CsRb2AuPb3Sn (space group Pmn21), (100) surface; r2SCAN+rVV10; surface formation energy: 0.29 J m-2
Mg3MoN4 (space group C2), (100) surface; r2SCAN; surface formation energy: 1.05 J m-2
(100) Rh7IrAl8 surface (space group P4/mmm); r2SCAN; surface formation energy: 1.99 J m-2
(100) Ba4Ni2O7 surface (space group C2/m); r2SCAN; surface formation energy: 0.36 J m-2
(111) Pa3N4 surface (space group I-43d); r2SCAN; surface formation energy: 1.32 J m-2
(101) VFeP surface (space group Pnma); r2SCAN; surface formation energy: 2.47 J m-2
(0001) KHgAs surface (space group P63/mmc); r2SCAN+rVV10; surface formation energy: 0.48 J m-2
(210) Sr3Tc4O12 surface (space group Im-3m); r2SCAN; surface formation energy: 1.40 J m-2